DFT results

According to r²SCAN, tetragonal Co2HfMg (P4/mmm, #123) has an electron occupation of the 5d subshell per hafnium atom of 3.4, a centroid of the occupied Hf 5d PDOS (EF = 0) of -2.31 eV, an electron occupation of the 3d subshell per cobalt atom of 8.0 and a centroid of the occupied Co 3d PDOS (EF = 0) of -1.74 eV.

At the r²SCAN+rVV10 level, orthorhombic Y2S2BrCl (Pmm2, #25) shows an effective hole mass for density of states calculations of 1.9 m₀, a valence band effective density of states Nv at 300 K of 6.4e+19 cm⁻³ and an energy separation between the two highest valence bands of 0.02 eV.